{"formula": "4H-carborundum", "sg": "P63mc", "case": "Re(Si) center, in its lowest form at each charge", "xc": "r2SCAN", "remark": "not checked against measurements", "lowest eigenvalue of the elastic dipole tensor in charge state -1, with the Fermi level at the VBM (positive for lattice expansion) [eV]": 9.5, "elastic dipole P_mid (intermediate eigenvalue, positive for outward expansion of the crystal), charge -1, EF = VBM [eV]": 9.5, "maximum principal elastic dipole, charge -1, EF − E_VBM = 0 (positive for expansion) [eV]": 12.2}
{"formula": "corundum (aluminum(III) oxide)", "case": "Zn(Al)-Zn(Al) pair, in its lowest form at each charge", "xc": "HSE06", "remark": "the spin is unsure; the supercell may bias an open shell's anisotropy; not checked against measurements", "lowest eigenvalue of the elastic dipole tensor in charge state +1, with the Fermi level at the VBM (positive for lattice expansion) [eV]": 10.9, "elastic dipole P_mid (intermediate eigenvalue, positive for outward expansion of the crystal), charge +1, EF = VBM [eV]": 13.2, "maximum principal elastic dipole, charge +1, EF − E_VBM = 0 (positive for expansion) [eV]": 18.8}
{"formula": "monoclinic hafnium(IV) oxide", "case": "W(i) center, in its lowest form at each charge", "xc": "DD-r²SCAN", "remark": "not checked against measurements", "lowest eigenvalue of the elastic dipole tensor in charge state +2, with the Fermi level at the VBM (positive for lattice expansion) [eV]": 8.7, "elastic dipole P_mid (intermediate eigenvalue, positive for outward expansion of the crystal), charge +2, EF = VBM [eV]": 20.5, "maximum principal elastic dipole, charge +2, EF − E_VBM = 0 (positive for expansion) [eV]": 23.8}
{"formula": "α-quartz silicon(IV) oxide", "case": "Mg(Si)-B(Si) pair, in its lowest form at each charge", "xc": "DD-r²SCAN", "remark": "not checked against measurements", "lowest eigenvalue of the elastic dipole tensor in charge state -1, with the Fermi level at the VBM (positive for lattice expansion) [eV]": -5.3, "elastic dipole P_mid (intermediate eigenvalue, positive for outward expansion of the crystal), charge -1, EF = VBM [eV]": 7.0, "maximum principal elastic dipole, charge -1, EF − E_VBM = 0 (positive for expansion) [eV]": 10.2}